According to r²SCAN, In5GaAlAs7 (R3m) has an E_form of -0.15 eV/atom.
At the TM level, hexagonal Y3PdNiCuSi3 (No. 174) shows an E_form of -0.76 eV/atom.
According to HSE06, trigonal Mg8S5Se2Te (No. 156) has an E_form of -1.42 eV/atom.
At the MACE-MPA-0 (machine-learned potential) level, orthorhombic Ti6MoCu (No. 47) shows an E_form of -0.05 eV/atom.
At the AM05 level, trigonal MgZnMo2P4 (No. 164) shows an E_form of -0.45 eV/atom.
According to HSE06, trigonal Li7Ag2 (No. 162) has an E_form of -0.09 eV/atom.
At the PET-OMat-S (machine-learned potential) level, rhombohedral MnCr2TiSe6 (No. 146) shows an E_form of -0.64 eV/atom.
At the MS1 level, Ga5Bi2AsSb2 (I-4m2) shows an E_form of -0.09 eV/atom.
At the LDA level, trigonal Pt2ZnGa2 (No. 164) shows an E_form of -0.56 eV/atom.
At the PBEsol level, trigonal MgZnSi2O6 (No. 156) shows an E_form of -2.11 eV/atom.
According to PBEsol, orthorhombic PbSn2HgTe4 (No. 74) (Imma site ordering, fraction of unlike pairs = 46%) has an E_form of -0.24 eV/atom.
At the AM05 level, In4NP2Sb (P3m1) (remark: doubtful: it includes the strain energy of another functional's geometry) shows an E_form of 0.04 eV/atom.
According to OFR2, monoclinic Mg2Hf2SnO8 (No. 12) (remark: doubtful: it includes the strain energy of another functional's geometry) has an E_form of -2.82 eV/atom.
At the rev-vdW-DF2 level, HgGeS (P3m1) shows an E_form of -0.21 eV/atom.
At the OFR2 level, Cr2Au3Cu (P4/mmm) (remark: not the ground state; doubtful: it includes the strain energy of another functional's geometry) shows an E_form of 0.12 eV/atom.
According to PBEsol, ScInGaCrO6 (R3) has an E_form of -2.24 eV/atom.
At the PBEsol level, cubic Sr2ZrHfO6 (No. 225) shows an E_form of -3.35 eV/atom.
According to optB86b-vdW, monoclinic ordered ZrS1.5Se0.5 (No. 8) (remark: doubtful: it includes the strain energy of another functional's geometry) has an E_form of -1.35 eV/atom.
At the r²SCAN level, rhombohedral Pt3Te2 (No. 155) shows an E_form of -0.27 eV/atom.
According to WC, tetragonal Pt6SiSb (No. 123) (remark: doubtful: it includes the strain energy of another functional's geometry) has an E_form of -0.22 eV/atom.
According to LAK, monoclinic HfSn2PtS8 (No. 12) (remark: doubtful: it includes the strain energy of another functional's geometry) has an E_form of -0.80 eV/atom.
At the rSCAN level, tetragonal Hf6Ga2C (No. 123) (remark: doubtful: it includes the strain energy of another functional's geometry) shows an E_form of -0.44 eV/atom.
According to r²SCAN-L, rhombohedral BaZnC2O6 (No. 166) (remark: doubtful: it includes the strain energy of another functional's geometry) has an E_form of -1.92 eV/atom.
According to r²SCAN+rVV10, Cr3Au (Pm-3n) has an E_form of 0.55 eV/atom.